DFT results

With r²SCAN+rVV10//rev-vdW-DF2, we obtain for the surface reaction HCOOH* → COOH* + H* over Rh(111) in the presence of 1.3 adsorbed acac groups per nm² (1.57 nm² cell, acac: acetylacetonate) (remark: not checked against measurements; the slab's lower magnetic state isn't used) an energy change of the surface reaction, each species adsorbed on its own of -0.84 eV. With optB88-vdW//rev-vdW-DF2, we obtain for Ti(CH$_{3}$)Cl$_{3}$ on I-covered, Si-terminated TiSi$_{2}$(111) (C54 phase, I coverage 5.9 nm⁻²) (cell cross-section 1.36 nm^2) (remark: the same calculation in rev-vdW-DF2 missed its lab check on clean surfaces; an adsorbed state may be short-lived; the layer has a lower arrangement that the search missed; it binds differently on the clean surface) a ΔΔE_ads vs. clean surface (positive = weaker binding) of 0.51 eV. Calculations on a pair made of a substitutional calcium impurity at the gallium site and the gallium self-interstitial ($\mathrm{Ca_{Ga}}$–$\mathrm{Ga_{i}}$) in Ga1 N1 (lowest-energy structure taken separately for each charge) with HSE06 hybrid DFT (remark: not checked against measurements) yield a variation in defect formation energy with Fermi level at the top of the valence band, charge state +2, isotropic volume change of -1.5% of 396 meV, a variation in defect formation energy with Fermi level at the top of the valence band, charge state +2, isotropic volume change of +1.5% of -385 meV, an E$_{form}$(ε$_{biax}$ = -2%) − E$_{form}$(ε$_{biax}$ = 0), (001) plane, q = +2, E$_{F}$ = E$_{V}$ of 841 meV, an E$_{form}$(ε$_{biax}$ = +2%) − E$_{form}$(ε$_{biax}$ = 0), (001) plane, q = +2, E$_{F}$ = E$_{V}$ of -547 meV, a formation enthalpy change of the defect in charge state +2 with uniaxial loading along [100] to -1% strain, preferred orientation, Fermi energy at the valence-band edge of 213 meV and a formation enthalpy change of the defect in charge state +2 with uniaxial loading along [100] to +1% strain, preferred orientation, Fermi energy at the valence-band edge of -70 meV. With DFT-LDA, we obtain for 16-formula-unit rock-salt MgO supercell with 2 Al_Mg and 2 Li_Mg (lowest-energy configuration found, zero stress, space group P4/mmm, pseudocubic axes with a ≤ b ≤ c) (remark: the same calculation in PBEsol on the r2SCAN+rVV10 structure missed its lab check) an electronic contribution to the permittivity along a of 3.10, an ion-clamped dielectric constant along b of 3.10 and a high-frequency dielectric constant along c of 3.10. With PBEsol + harmonic transition-state theory on rescaled r²SCAN geometries and vibrations, we obtain for interstitial sulfur ($\mathrm{S_{i}}$) diffusion in Mo1 Si2 [I4/mmm] (fast-diffusion direction, which lies in the (001) plane, H$_{2}$S/H$_{2}$ atmosphere at 1 bar per gas, dilute-limit model excluding compound formation) (remark: not checked against measurements) a base-10 logarithm of the permeability in atoms per meter per second at 100 °C of -78.7, a base-10 logarithm of the permeability in atoms per meter per second at 400 °C of -34.9 and a base-10 logarithm of the permeability in atoms per meter per second at 800 °C of -14.5. Calculations on a freestanding (001)-oriented rutile TiO$_{2}$ (P42/mnm) film 10 cation layers thick (2×2 slab model with a 84 Å² cross section, 4 HF added to each of its two faces) with r²SCAN+rVV10 (remark: not checked against measurements) yield a mean bond distance for surface fluorine with 1 nearest-neighbour cation of 1.81 Å, an average net Bader charge of F with 1 cation neighbor at the surface of -0.67 e, an average bond length of 2-fold coordinated surface O of 1.82 Å, a ⟨q$_{Bader}$⟩ of surface O_2c of -1.07 e, a mean surface M–(μ_2-OH) distance of 2.01 Å and a mean Bader charge q$_{B}$ of surface OH species shared by 2 metal centres of -0.61 e. Calculations on the protonolysis reaction IrClF₅(g) + HCl(g) → IrCl₂F₄(g) + HF(g) with ωB97X-D3(BJ) yield a transition-state entropy at 298 K and 1 bar (relative to the separated reactants, quartet path, step 2 of 2) of -112.2 J/(mol K) and a zero-point contribution to the transition-state enthalpy (relative to the separated reactants, quartet path, step 2 of 2) of 7.0 kJ/mol. With r²SCAN+rVV10, we obtain for In-substituted anatase TiO$_{2}$ with 2 In on the Ti sublattice and 1 vacancy on the O sublattice per 24 f.u. (min-energy config. found, stress = 0, SG Pm) (remark: not checked against measurements) a mean In–X distance (X = bonded atom) of 2.092 Å, an ECN of In of 5.2, a mean Ti–X distance (X = bonded atom) of 1.941 Å and an ECN of Ti of 5.8. With r2SCAN meta-GGA, we obtain for a pair made of a substitutional fluorine impurity at the oxygen site and a vacancy on the silicon sublattice ($\mathrm{F_{O}}$–$\mathrm{V_{Si}}$) in zircon (ZrSiO$_{4}$) (charge state -3) a Bader charge on a single O atom at 3.2 Å from the defect centre of -1.50 e, a Bader charge on a single Zr atom at 3.3 Å from the defect centre of 2.71 e, a Bader charge on a single Si atom at 3.4 Å from the defect centre of 3.18 e, a Bader charge on a single O atom at 3.5 Å from the defect centre of -1.49 e, a ⟨q$_{Bader}$⟩ over 2 O atoms at 3.7 Å from the defect centre of -1.49 e and a ⟨q$_{Bader}$⟩ over 2 Zr atoms at 3.9 Å from the defect centre of 2.67 e. With r²SCAN with semicore states, we obtain for an O atom (bonded to 3 Ga at 1.82 to 2.06 Å) in amorphous Ga-Zn oxide (Ga:Zn = 5:1) (defect-free, quenched sample 3) (remark: such values missed their lab check; a learned potential made the glass) a C_Q(¹⁷O) of 5.58 MHz. With DD-PBE0 on HSE06 geometries, we obtain for a pair made of a substitutional carbon impurity at the oxygen site and a substitutional carbon impurity at the oxygen site ($\mathrm{C_{O}}$–$\mathrm{C_{O}}$) in monoclinic ZrO$_{2}$ [P2$_{1}$/c] (charge -1, spin 1/2, on the O site with 4 Zr at a mean 2.21 Å and the O site with 3 Zr at a mean 2.09 Å, about C1 symmetry, nucleus: Zr with 6 O at 2.08 to 2.29 Å and 1 C at 2.38 Å, 3.72 Å from the atom with the most spin) (remark: hardly checked against measurements for such a metal; this charge is never the stable one; the orbital term is left out, and may be large; the isotropic part lacks core polarization) an anisotropic component (A∥ − A$_{iso}$)/2 of the ⁹¹Zr hyperfine tensor of -4.84 MHz. Calculations on a substitutional lanthanum impurity at the aluminum site ($\mathrm{La_{Al}}$) in Al3 In1 P4 [P$\bar{4}$3m] (chemically ordered alloy, elemental reservoirs (Δμ$_{i}$ = 0 for all species)) with HSE06 hybrid DFT (remark: a hybrid suits this metal reservoir poorly; not checked against measurements) yield a formation energy for E$_{F}$ in the middle of the band gap of 0.23 eV, a stable charge state q at midgap E$_{F}$ of 0.00 e, a formation energy in the +1 charge state with the Fermi level at the valence band maximum of 0.18 eV and a formation energy in the 0 charge state with the Fermi level at the valence band maximum of 0.23 eV. Calculations on a substitutional silicon impurity at the aluminum site ($\mathrm{Si_{Al}}$) in Al1 Ga1 Sb2 [P$\bar{4}$m2] (chemically ordered alloy, elemental reservoirs (Δμ$_{i}$ = 0 for all species)) with HSE06 hybrid DFT (remark: not checked against measurements) yield a formation energy for E$_{F}$ in the middle of the band gap of 1.18 eV, a stable charge state q at midgap E$_{F}$ of 1 e and a formation energy in the +1 charge state with the Fermi level at the valence band maximum of 0.63 eV. With r²SCAN molecular dynamics, we obtain for one impact of a neutral 15 eV Ar atom on free-standing single-layer graphene (normally incident, aimed 1.10 Å from one top-layer C atom and 1.11 Å from another, substrate temperature 0 K, depths relative to the highest substrate atom, negative above it) (remark: one trajectory, not a mean) a projectile KE after 86.9 fs of 1.37 eV. With r2SCAN meta-GGA, we obtain for a Zn atom (bonded to 4 O; 2.59 Å from the defect) at interstitial H (charge -1; as a hydroxyl; nearest metals Ga at 2.5 Å, Ga at 2.6 Å, Zn at 2.6 Å, Zn at 2.9 Å and Zn at 3.4 Å) in amorphous Ga-Zn-O with Ga:Zn = 1:1 (remark: such values missed their lab check; a learned potential made the glass; metals trap two of the electrons; includes a lasting rearrangement of the glass; the sign means little, as η is near 1) a C_Q (e²qQ/h) of ⁶⁷Zn of -25.7 MHz and a quadrupole asymmetry parameter η of 0.91. With r²SCAN with a full core hole, we obtain for a hydroxyl's O at interstitial H (charge +1) in amorphous InGaZnO_x (In/Ga/Zn molar ratio 1/1/2) (remark: such values missed their lab check; a learned potential made the glass; some sites include a lasting rearrangement of the glass) an O K-edge XANES onset energy shift with respect to the same atom in the defect-free host, averaged over the 4 sites where the absorber is bonded to 1 Ga and 1 Zn of 1.88 eV, an O K-edge XANES onset energy shift with respect to the same atom in the defect-free host, averaged over the 7 sites where the absorber is bonded to 2 In and 1 Zn of 1.86 eV, an O K-edge XANES onset energy shift with respect to the same atom in the defect-free host, averaged over the 3 sites where the absorber is bonded to 1 In and 1 Ga of 1.89 eV, an edge-onset shift of the O K-edge X-ray absorption, same atom with versus without the defect, mean over 3 sites bonded to 1 In, 1 Ga and 1 Zn of 2.12 eV, an O K-edge XANES onset energy shift with respect to the same atom in the defect-free host, averaged over the 9 sites where the absorber is bonded to 1 In and 2 Zn of 1.96 eV and a shift of the O K-edge absorption onset relative to the same atom without the defect, mean over the 3 sites bonded to 3 Zn of 1.54 eV.